With r2SCAN, we obtain for a Si–Y defect pair (Si_Zr–Y_Zr) in monoclinic O2Zr (charge state -1, C1 symmetry) a ⟨d(Si–O)⟩ over 4 O neighbors of the defect Si of 1.656 Å and a total spin magnetic moment of 0 Bohr magnetons.